First-principles data

According to DFT (r2SCAN), a Ca_Ti center in A15 Ti3Au (1 out of 24) has a density of states N(E) averaged over approximately EF ± 0.4 eV of 1.091 states/eV per atom.